Simulation summary

crystal & space group & system & method & remark & result \\
\hline
In3S4 & Cmmm & at the lattice parameters of Sc3S4 & LDA+SOC & - & average DOS within approximately ±0.2 eV of the Fermi level 0.128 states/eV per atom \\
Ir3Al & I4/mcm & external pressure of 15 GPa & MS-PBEl & - & average DOS within approximately ±0.2 eV of the Fermi level 0.689 states/eV per atom \\
double perovskite Sr2CuWO6 & - & - & DFT (LDA) & doubtful: it includes the strain energy of another functional's geometry & E_form -2.62 eV per atom \\
TaNbInC & P-3m1 & - & DFT-PBEsol & - & second-order elastic constant C33 298.4 GPa; second-order elastic constant C44 116.8 GPa; Poisson's ratio (Voigt–Reuss–Hill average) 0.248; polycrystalline P-wave velocity 5.487 km/s; shear sound speed (polycrystalline) 3.177 km/s; Debye temperature from elastic constants 422.1 K \\